First-principles data

Compound & Space group & Functional & DOS within ~0.4 eV of E_F [states/eV per atom] \\
\hline
hexagonal CoIrMn6 & P-6m2 & DFT (r2SCAN) & 1.058 \\